Calculated properties

Crystal, System, Method, Remark, one-third of the trace of the ¹⁷O hyperfine tensor [MHz], Smallest-magnitude principal value of the ¹⁷O hyperfine tensor [MHz], Principal ¹⁷O HFCC (middle in magnitude) [MHz], Largest-magnitude ¹⁷O A-tensor principal component [MHz]
amorphous InGaZnO4 (cooled at 270 K/ps), "O atom (neighbours Ga at 1.83 Å (which has 4 O), Zn at 1.93 Å (4 O), In at 2.14 Å (4 O); 2.96 Å from the defect) at an O vacancy holding one H (charge 0; as H on metal; the missing O was bonded to 2 In and 2 Zn; nearest metals Zn at 1.7 Å, Zn at 1.8 Å, Ga at 2.7 Å, In at 2.7 Å and Ga at 3.3 Å)", DFT (r2SCAN), not checked against measurements; a learned potential made the glass; it may ionize in a larger cell; this form is never the stable one in HSE06, -121, -104, -105, -155